At the RPBE//rev-vdW-DF2 level, H atom transfer from adsorbed PH3 to the Si-terminated Mo5Si3(110) surface, leaving PH2* (remark: not checked against measurements) shows a reaction energy at infinite separation of the adsorbed species of -0.96 eV. At the HSE06 on r2SCAN geometries level, an O atom (neighbours Ga at 1.85 Å (which has 4 O), Zn at 1.89 Å (4 O), Zn at 1.98 Å (4 O), Ga at 2.17 Å (5 O); 2.5 Å from the defect) at interstitial H (charge -1; as H on metal; nearest metals Ga at 1.6 Å, Zn at 2.2 Å, Ga at 2.5 Å, Zn at 2.9 Å and Zn at 3.0 Å) in non-crystalline Ga-Zn oxide of metal composition Ga:Zn = 1:1 (remark: such values missed their lab check; a learned potential made the glass; usually not the lowest form at this charge) shows a ¹⁷O quadrupolar coupling constant C_Q of -2.19 MHz and an asymmetry parameter η of the electric field gradient tensor of 0.65. According to RPBE//r2SCAN+rVV10, the etch step (*O)2SiF2 + FNO(g) → (*O)SiF3 + *ONO (FNO breaking the Si-O back bond) on α-quartz SiO2(0001) with 9.7 × 10¹⁴ F atoms/cm² (1.44 nm² cell) (remark: r2SCAN+rVV10 missed its lab check on barriers; a lower path may exist) has a ΔE‡_rev of 0.41 eV. According to r2SCAN ΔSCF on r2SCAN+rVV10 geometries, an N atom (bonded to 2 C and Hf; one of 2 alike) of intact adsorbed Hf(NMe2)4 on surface-hydroxylated m-HfO2(001) (7.6 OH_br/nm²) (coverage 0.95 per nm²) (remark: its lab check passed, but had no case like this; at best metastable, as a reacted form is lower) has a BE(N 1s) relative to E_vac of the surface prior to adsorption (single-line experimental calibration) of 402.66 eV. According to r2SCAN+rVV10, the P21/c monoclinic phase of HfO2 with Ba dopants on 3.12% of cation sites and Mo co-dopants on 3.12% (stress-free, one quasi-random Hf30BaMoO64 cell) has a mean strain-clamped static permittivity, electronic plus ionic of 18.9, a minimum principal value of the static relative permittivity tensor at fixed strain of 15.4, a middle principal static relative permittivity at fixed strain of 19.9 and a largest eigenvalue of the static dielectric tensor at fixed strain of 21.5. According to r2SCAN molecular dynamics, a struck B lattice atom in BN (F-43m) (bonded to 4 N, 184-atom cell at 0 K, kicked along [-1 1 0.2], 43° from pointing at a bonded neighbour, on a line that passes 0.3 Å from the B atom 2.5 Å ahead) has a maximum kinetic energy of any atom other than the PKA at a recoil energy of 29.7 eV of 3.9 eV, a maximum kinetic energy of any atom other than the PKA at a recoil energy of 32.6 eV of 4.7 eV, a maximum kinetic energy of any atom other than the PKA at a recoil energy of 35.7 eV of 5.8 eV, a maximum kinetic energy of any atom other than the PKA at a recoil energy of 42.8 eV of 8.2 eV, a maximum kinetic energy of any atom other than the PKA at a recoil energy of 51.4 eV of 11.4 eV and a maximum kinetic energy of any atom other than the PKA at a recoil energy of 61.6 eV of 15.4 eV. According to r2SCAN on r2SCAN+rVV10 geometries, a surface Si atom (bonded to 3 N, and to N of the adsorbate; 0.2 Å below the adsorbate-free surface's top heavy atom; Si-N 1.73 to 1.76 Å, Si-adsorbate N 1.74 Å) beside intact adsorbed SiH2(NHtBu)2 on clean (0001) surface of β-Si3N4 (coverage 0.67 per nm²) (remark: the surface is metastable, as it has a lower form; partly dissociated, with a bond stretched by over 18%; at best metastable, as a reacted form is lower) has a Q_Bader of Si (ground state) of 3.07 e and a q_Bader(Si) with the core hole (hole charge included) of 3.00 e. According to DFT-r2SCAN, B diffusion along the coincidence interface of Rh(111) with N-terminated wurtzite AlN(000-1) (matched at 4:3 surface cells, rotated by 30°, AlN strained by -0.1% and -0.1%) (remark: this method missed its lab check; an idealized interface) has a segregation energy relative to the most stable site in bulk Rh (negative = favourable) of -0.40 eV. At the rev-vdW-DF2 level, AlFI2* on Al-terminated NiAl(100) (remark: this method missed its lab check) shows an adsorbate binding energy (negative = attractive) of -3.00 eV and a formation energy w.r.t. Al(s) + HF(g) + HI(g) + H2(g) of -6.04 eV. At the DFT-r2SCAN level, non-polar orthorhombic (Pbcn) Hf0.5Zr0.5O2 with Si on 3.12% of the cation sites and Ce on 3.12% of the cation sites (stress-free, one quasi-random Hf15Zr15SiCeO64 cell) (remark: not checked against measurements) shows a shortest cell edge in the pseudocubic setting of 4.946 Å, an intermediate pseudo-cubic cell parameter of 5.208 Å and a pseudocubic long-axis length of 5.697 Å. According to HSE06 ΔSCF on r2SCAN geometries, the Se_P–V_In pair in zinc blende InP (F-43m) (charge -2, atom: Se with 3 In at 2.65 Å, part of the defect) (remark: such values missed their lab check, which had only other elements; one k-point can split like atoms by about 0.3 eV) has a Se 3d binding energy minus that of selenium substituting for phosphorus in charge state +1 of -1.21 eV. At the CCSD(T)//ωB97X-D3(BJ) level, the gas-phase dissociative ionization e⁻ + FeCpCl → FeCp + Cl⁺ + 2 e⁻ (remark: not checked against measurements; a ground state's spin is unsure) shows a thermodynamic energy threshold E_thr at 0 K of 17.66 eV. At the G0W0@ωB97X-D3(BJ)//ωB97X-D3(BJ) level, gaseous SiO(OH) (name: hydroxooxosilicon) (remark: not checked against measurements) shows an EB of occupied level 1 (numbered from the HOMO, degenerate levels grouped) of 10.4 eV, an EB of occupied level 2 (numbered from the HOMO, degenerate levels grouped) of 11.6 eV, an EB of occupied level 3 (numbered from the HOMO, degenerate levels grouped) of 12.0 eV, an EB of occupied level 4 (numbered from the HOMO, degenerate levels grouped) of 13.1 eV, an EB of occupied level 5 (numbered from the HOMO, degenerate levels grouped) of 14.2 eV and an EB of occupied level 6 (numbered from the HOMO, degenerate levels grouped) of 14.4 eV. According to G0W0@ωB97X-D3(BJ)//ωB97X-D3(BJ), gaseous MoFCl (name: chlorofluoromolybdenum) (remark: not checked against measurements) has an EB of occupied level 13 (numbered from the HOMO, degenerate levels grouped) of 35.2 eV. At the DFT-r2SCAN level, interstitial iron (Fe_i) diffusion in Ta2AlC (P63/mmc) shows a m_Fe at the TS of 2.02 μ_B, a transition-state relaxation volume of 9.9 Å³, a shortest Fe–Al separation in the transition-state geometry of 2.25 Å and a shortest Fe–Ta separation in the transition-state geometry of 2.49 Å. According to transition-state theory on HSE06-D3(BJ)//r2SCAN+rVV10 with a CCSD(T) cluster correction, the etch step (*C)2(*CH)CH + CH3(g) → (*C)2(*CH)C• + CH4(g) (CH3• taking H) on C(100)-(2×1):H diamond with one H per dimer C (1.01 nm² cell) (remark: this method missed its lab check on barriers; semilocal DFT tends to lower or remove radicals' barriers) has a log₁₀[r(1 Torr, 25 °C)/s⁻¹] for reaction from the gas phase (r per free site) of -4.8, a log₁₀[r(1 Torr, 250 °C)/s⁻¹] for reaction from the gas phase (r per free site) of -1.2, a log₁₀[r(1 Torr, 600 °C)/s⁻¹] for reaction from the gas phase (r per free site) of 1.0 and a log10 of the elementary-step rate constant in s⁻¹ from the adsorbed state at T = 25 °C of 1.2. According to TASK, Zn_Hf near the a-HfO2/a-InGa3Zn2O8 interface (0.1 Å into the amorphous InGa3Zn2O8 from interface 1, at a site bonded to 6 O) (remark: one site in one model; a metastable level in HSE06; the glass itself may hold the carrier; includes a wider rearrangement of the stack; involves a charge at which the stack's own anions bond to each other; not converged with the cell's size; the same calculation in HSE06 missed its lab check) has a (+1/0) charge transition level above the a-InGa3Zn2O8 VBM of 0.77 eV. At the rev-vdW-DF2 level, the reaction ZrBr4* + Al* → ZrBr3* + AlBr* on Al-terminated D023-ZrAl3(110) (remark: the saddle is only one stage's, and another may be higher; the barrier may be too low, as DFT didn't follow the whole path; DFT didn't follow the whole path) shows a d(Zr–Br) at the transition state for the bond being cleaved of 3.49 Å, a Br···Al distance in the TS geometry (bond making) of 2.36 Å, a ν‡ (magnitude of the imaginary frequency, fixed slab) of 64 cm-1, a Q_ads^TS (Bader, net) of -1.04 e and a ZPE difference between transition state and initial state of -0.01 eV. According to HSE06 on r2SCAN geometries, Tl-doped 4H-SiC (P6₃mc, 3.0×10²¹ cm⁻³, 6.25% of Si sites substituted) (periodic array of neutral dopants, site beside 4 C (hexagonal), at the undoped r2SCAN lattice, site symmetry 3m, no spin-orbit coupling) (remark: not checked against measurements; another form is close in energy, and other methods may prefer it; the valence band edge is ill-defined) has a doping-induced shift of the lowest level of the split valence band edge (majority spin) of -0.315 eV, a spectral weight carried by the lowest level split from the top of the valence band, for majority spin of 56 %, an energy of the second-lowest majority-spin VBM-derived level relative to the undoped VBM of 0.549 eV and a majority-spin spectral weight carried by the second-lowest level arising from the splitting of the valence band maximum (VBM) of 33 %. At the DFT-PBEsol level, BaTiO3 (perovskite, 8 f.u.) with 1 Bi-for-Ba and 1 Li-for-Ba substitutions (lowest arrangement found, stress-free, space group P4mm, pseudocubic axes a ≤ b ≤ c, single domain at 0 K and fixed strain) (remark: the same calculation in r2SCAN+rVV10 missed its lab check; the cell is polar, so this may be a frozen ferroelectric's response) shows a directionally averaged static relative permittivity εr of 115, a static κ along the a axis of 163, a b-axis static dielectric constant of 163 and a static relative permittivity along the c axis of 19.1. At the r2SCAN+rVV10 level, the tetragonal polymorph of ZrO2 (P42/nmc) with 6.25% of its cation sites taken by Ca and 12.5% by Ta (stress-free, one quasi-random Zr26Ta4Ca2O64 cell) shows an effective coordination number (ECN) of Ta of 5.7, an average bond length lav of Ta of 2.002 Å, an effective coordination number (ECN) of Zr of 6.6, an average bond length lav of Zr of 2.149 Å, an effective coordination number (ECN) of Ca of 7.6 and an average bond length lav of Ca of 2.338 Å. At the ωB97X-D3(BJ) level, the product-side complex on the gas-phase ligand-exchange pathway from TaH(CH3)3Cl + SiH4 to TaH2(CH3)3 + SiH3Cl (singlet) shows a H-Si MBO (additional reactant–reactant bond) of 0.34 and a net Hirshfeld charge on the first reactant moiety of 0.07 e. At the RPBE on rescaled r2SCAN geometries level, a self-supporting film (orientation (0001), thickness 1.16 nm) of Al3Ir (P63/mmc) (9 atomic layers, both faces Al-terminated and cut 1.32 Å above the next Al/Ir layer, 300 K, current along [1-100]) (remark: not checked against measurements) shows a ballistic conductance per unit width of 5.99 G₀/nm, an area-specific ballistic conductance G_bal/A of 0.395 ×10¹⁵ S/m², an area-normalized ballistic conductance relative to bulk of 1.55, a conductivity normalised by its bulk value at the same constant τ of 1.75 and a majority-spin ballistic conductance fraction G_maj/(G_maj + G_min) of 68 %. According to RPBE//rev-vdW-DF2, HCOOH on acac-precovered Ru(0001) (2.5 acac/nm²) (1.59 nm² cell, acac: acetylacetonate) (remark: the same calculation in rev-vdW-DF2 missed its lab check on clean surfaces; the clean surface's cell may differ in width) has an adsorption energy penalty vs. the clean surface (positive = weaker binding) of 0.65 eV.